DFT results

PBEsol run on scheelite-type bismuth(III) arsenate, under biaxial strain of -0.5% in the (110) plane finished: wavenumber of the lowest-lying optical phonon at the Brillouin zone centre (negative if imaginary) = 80.05 cm^-1, orientationally averaged electronic relative permittivity εr,∞ = 5.540, orientationally averaged refractive index in the long-wavelength limit = 2.354; vs observed: unstrained BiAsO4 (β, I41/a): refractive index = 2.2 (at 589 nm, only one index listed)
EAM (force field) run on PtCu3 (space group I4/mmm) finished: total-energy difference E − E_Pm-3m = -6.43 meV per atom
r²SCAN+rVV10 run on triclinic O12ScWY5 (space group P1) (remark: doubtful) finished: direction-averaged hole mass mh (harmonic mean) = 2.600 m_e
TASK run on cubic AuLiTlY (space group F-43m) finished: calculated bandgap = 0.26 eV
r2SCAN run on tetragonal ordered Ta0.5Nb0.5W0.5Mo0.5 (space group I4/mmm), under biaxial strain of -1% in the (001) plane finished: strain perpendicular to the (001) plane = 0.926 %
LDA run on tetragonal B2Ti2V (space group P4/mbm) finished: DOS within ~0.2 eV of EF = 0.893 states/eV per atom
LDA run on orthorhombic SiSn2 (space group Imma) finished: DOS within ~0.2 eV of EF = 0.110 states/eV per atom
PBEsol run on orthorhombic Al3Co2Rh (space group Cmmm) finished: E_form = -0.76 eV atom⁻¹
r2SCAN run on tetragonal As6Hf4PbSn (space group I-42m) finished: atomic volume = 20.5 Å³/atom
LDA run on L12 MnNi3 (space group Pm-3m) (remark: without LO-TO splitting) finished: top zone-centre optical mode = 307 cm^-1
HSE06 run on trigonal diiron silicide (Fe2Si) (space group P-3m1), +0.75% shear, axes [0001] and [11-20] finished: magnetization M = 1.64 μB per atom
LDA run on trigonal Mg7O8Sr (space group P3m1) (remark: doubtful: it includes the strain energy of another functional's geometry) finished: E_form = -2.92 eV atom⁻¹
MACE-MPA-0 (machine-learned potential) run on MgAc2O4 (space group I4/mmm) finished: Hill shear modulus = 72.84 GPa, Hill Young's modulus EH = 182.7 GPa, elastic stiffness constant C11 = 229.8 GPa, elastic stiffness constant C12 = 53.80 GPa, elastic stiffness constant C13 = 82.14 GPa, elastic stiffness constant C33 = 221.1 GPa
PBEsol run on Rb4ClBr3 (space group Pm-3m), +2.4% uniaxial strain along [110] finished: wavenumber of the lowest-lying optical phonon at the Brillouin zone centre (negative if imaginary) = 30.80 cm^-1
PBEsol run on monoclinic HfScZr3 (space group Cm) finished: polycrystalline longitudinal sound velocity = 4.301 km s⁻¹, transverse sound velocity vt of the polycrystalline aggregate = 2.211 km s⁻¹, θD from elastic constants = 262.5 K
r2SCAN run on rhombohedral ordered In0.125Ga0.875P (space group R3m) finished: atomic volume = 20.9 Å³/atom
r2SCAN run on monoclinic ordered Rb2PdSe0.5S1.5 (space group Cm) (remark: doubtful) finished: electron band mass = 0.78 m_e
r2SCAN run on tetragonal AgCu5 (space group P4/mmm), uniaxial [110] strain of -1.5% finished: wavenumber of the lowest-lying optical phonon at the Brillouin zone centre (negative if imaginary) = 75.58 cm^-1
optB88-vdW run on tetragonal ordered Ag2Te0.5Se2.5 (space group I4/m) (remark: doubtful: it includes the strain energy of another functional's geometry) finished: E_form = -0.02 eV atom⁻¹
EV93 run on Pt7Ni2 (space group P-31m), +0.8% biaxial strain in the (11-20) plane finished: magnetization M = 0.43 μB per atom
HSE06 run on BaCuSn3 (space group I4mm), +0.5% biaxial strain in the (100) plane finished: wavenumber of the lowest-lying optical phonon at the Brillouin zone centre (negative if imaginary) = 64.55 cm^-1
HSE06 run on trigonal CSi5 (space group P3m1), at 2 GPa finished: wavenumber of the lowest-lying optical phonon at the Brillouin zone centre (negative if imaginary) = 105.3 cm^-1
SOGGA run on Mg2Pb2SnS5 (space group R3m), at 1 GPa finished: atomic volume = 21.4 Å³/atom
LDA run on trigonal ordered Hf0.5Zr0.5S1.5Te0.5 (space group P3m1) finished: DOS within ~0.2 eV of EF = 0.254 states/eV per atom
PBEsol run on tetragonal B2La2NiPdRh4 (space group I4/mmm), uniaxial [001] strain of -1.5% finished: calculated bandgap = 0.00 eV
HSE06 run on trigonal Al2C4Mo3Ta3 (space group P3m1) finished: calculated bandgap = 0.00 eV
PET-OMat-S (machine-learned potential) run on K2ThCu2S4 (space group C2/m) finished: atomic volume = 23.4 Å³/atom
r2SCAN run on tetragonal Cl2FrK2ORb (space group I4mm) finished: εs = 9.4
SG4 run on monoclinic ordered Cu5Sn0.5Ge0.5 (space group C2/m) finished: DOS within ~0.4 eV of EF = 0.291 states/eV per atom
MS1 run on ScAlTa2O8 (space group Imm2) finished: E_form = -3.11 eV atom⁻¹
WC run on orthorhombic Mg2O4Pt (space group Cmmm) finished: calculated Eg (direct) = 1.971 eV
r2SCAN run on rhombohedral Al5As3In2N4 (space group R3m) finished: atomic volume = 16.1 Å³/atom